- hafnium disilicide (HfSi₂) (Cmcm, no. 63), Hf-rich by 0.2 at.%: PBEsol + dilute-defect thermodynamics (remark: the same calculation in r2SCAN missed its lab check on diffusion in compounds) effective activation energy of Si vacancy diffusion along the c axis at 300 °C (formation + migration) 0.35 eV, Q_eff ∥ c (300 °C, Hf antisite-vacancy pair, formation + migration) 1.88 eV, Q_eff (Si interstitial, ∥ c, 300 °C), formation plus migration 5.18 eV
- W5Si3 (I4/mcm), 0.2 at.% excess W: PBEsol + dilute-defect thermodynamics (remark: the same calculation in r2SCAN missed its lab check on diffusion in compounds) effective activation energy of Si vacancy diffusion along the c axis at 300 °C (formation + migration) 1.67 eV, effective activation energy of W vacancy diffusion along the c axis at 300 °C (formation + migration) 3.60 eV, Q_eff (Si interstitial, ∥ c, 300 °C), formation plus migration 5.65 eV
- tantalum disilicide (TaSi₂) (P6₂22, no. 180), Si-rich by 0.2 at.%: PBEsol + dilute-defect thermodynamics (remark: the same calculation in r2SCAN missed its lab check on diffusion in compounds) total effective activation energy (vacancy formation plus migration) for diffusion perpendicular to the c axis by Si vacancies at 300 °C 3.63 eV, Arrhenius activation energy of D⊥c for the Ta antisite-vacancy pair at 300 °C, including defect formation and migration 10.27 eV, effective activation energy for Si interstitial-mediated diffusion in the basal plane at 300 °C (formation + migration) 3.67 eV
- zirconium disilicide (ZrSi₂) (Cmcm, no. 63), Si-rich by 0.2 at.%: RPBE + dilute-defect thermodynamics (remark: the same calculation in r2SCAN missed its lab check on diffusion in compounds) effective activation energy of Si vacancy diffusion along the c axis at 300 °C (formation + migration) 1.87 eV, Q_eff ∥ c (300 °C, Zr antisite-vacancy pair, formation + migration) 7.90 eV, Q_eff (Si interstitial, ∥ c, 300 °C), formation plus migration 3.21 eV
- titanium monosilicide (TiSi) (Pnma, no. 62), Si-rich by 0.2 at.%: RPBE + dilute-defect thermodynamics (remark: the same calculation in r2SCAN missed its lab check on diffusion in compounds) Ea^eff (V_Si, a axis, 300 °C), formation + migration 6.35 eV, Ea^eff (V_Ti, a axis, 300 °C), formation + migration 3.76 eV, total effective activation energy along a for diffusion by vacancy pairs (divacancies) at 300 °C, formation plus migration 5.21 eV, effective activation energy for Si interstitial-mediated diffusion along the a axis at 300 °C (formation + migration) 3.02 eV
- Pt2Si (I4/mmm), 0.2 at.% excess Si: PBEsol + dilute-defect thermodynamics (remark: the same calculation in r2SCAN missed its lab check on diffusion in compounds; a lower path may exist) total effective activation energy (vacancy formation plus migration) for diffusion perpendicular to the c axis by Si vacancies at 300 °C 6.21 eV, Arrhenius activation energy of D⊥c for the Pt antisite-vacancy pair at 300 °C, including defect formation and migration 11.24 eV, Arrhenius activation energy of D⊥c for the Si antisite-vacancy pair at 300 °C, including defect formation and migration 0.86 eV
- YSi (Cmcm), 0.2 at.% excess Si: RPBE + dilute-defect thermodynamics (remark: the same calculation in r2SCAN missed its lab check on diffusion in compounds; a lower path may exist) effective activation energy for diffusion via Si vacancies along the b axis at 300 °C (formation + migration) 7.17 eV, effective activation energy for diffusion via Y vacancies along the b axis at 300 °C (formation + migration) 3.14 eV, Arrhenius activation energy of Db for the Si antisite-vacancy pair at 300 °C, including defect formation and migration 1.99 eV, Arrhenius activation energy of Db for the Y antisite-vacancy pair at 300 °C, including defect formation and migration 12.50 eV, effective activation energy for divacancy-mediated diffusion along the b axis at 300 °C (formation + migration) 4.99 eV, apparent activation energy for b-axis diffusion at 300 °C, Si interstitial mechanism, formation plus migration 2.90 eV
- palladium silicide (Pd₂Si) (P6̄2m, no. 189), Pd-rich by 0.2 at.%: r²SCAN + dilute-defect thermodynamics (remark: this method missed its lab check on diffusion in compounds; a lower path may exist; the crystal distorts easily, so it may depend on the cell) total effective activation energy (vacancy formation plus migration) for diffusion perpendicular to the c axis by Si vacancies at 300 °C 2.53 eV, Arrhenius activation energy of D⊥c for the Si antisite-vacancy pair at 300 °C, including defect formation and migration 5.40 eV, effective activation energy for Si interstitial-mediated diffusion in the basal plane at 300 °C (formation + migration) 4.78 eV
- niobium disilicide (NbSi₂) (P6₂22, no. 180), Nb-rich by 0.2 at.%: r²SCAN + dilute-defect thermodynamics (remark: this method missed its lab check on diffusion in compounds) effective activation energy of Si vacancy diffusion along the c axis at 300 °C (formation + migration) 2.16 eV, Q_eff ∥ c (300 °C, Nb antisite-vacancy pair, formation + migration) 1.66 eV, Q_eff (Nb interstitial, ∥ c, 300 °C), formation plus migration 4.71 eV, Q_eff (Si interstitial, ∥ c, 300 °C), formation plus migration 4.84 eV
- titanium disilicide (TiSi₂) (Fddd, no. 70), Si-rich by 0.2 at.%, a < b < c: RPBE + dilute-defect thermodynamics (remark: the same calculation in r2SCAN missed its lab check on diffusion in compounds) effective activation energy for diffusion via Si vacancies along the b axis at 300 °C (formation + migration) 3.69 eV, effective activation energy for diffusion via Ti vacancies along the b axis at 300 °C (formation + migration) 4.00 eV, apparent activation energy for b-axis diffusion at 300 °C, Si interstitial mechanism, formation plus migration 1.70 eV, apparent activation energy for b-axis diffusion at 300 °C, Ti interstitial mechanism, formation plus migration 6.62 eV
- dinickel silicide (Ni₂Si) (Pnma, no. 62), Ni-rich by 0.2 at.%: PBEsol + dilute-defect thermodynamics (remark: the same calculation in r2SCAN missed its lab check on diffusion in compounds; a lower path may exist) effective activation energy of Si vacancy diffusion along the c axis at 300 °C (formation + migration) 2.86 eV, Q_eff ∥ c (300 °C, Ni antisite-vacancy pair, formation + migration) 3.00 eV, effective activation energy for divacancy-mediated diffusion along the c axis at 300 °C (formation + migration) 2.72 eV
- ZrSi (Cmcm), 0.2 at.% excess Zr: RPBE + dilute-defect thermodynamics (remark: the same calculation in r2SCAN missed its lab check on diffusion in compounds; a lower path may exist) effective activation energy for diffusion via Si vacancies along the b axis at 300 °C (formation + migration) 5.05 eV, effective activation energy for diffusion via Zr vacancies along the b axis at 300 °C (formation + migration) 8.40 eV, Arrhenius activation energy of Db for the Si antisite-vacancy pair at 300 °C, including defect formation and migration 13.31 eV, Arrhenius activation energy of Db for the Zr antisite-vacancy pair at 300 °C, including defect formation and migration 4.14 eV, effective activation energy for divacancy-mediated diffusion along the b axis at 300 °C (formation + migration) 6.35 eV, apparent activation energy for b-axis diffusion at 300 °C, Si interstitial mechanism, formation plus migration 8.65 eV